First-principles data

We ran MACE-MPA-0 (machine-learned potential) on In3GaP4 (Amm2) (+2.25% shear strain between [100] and [010]) (remark: without LO-TO splitting) and found that its highest-frequency Γ mode without LO–TO splitting is 333 1/cm.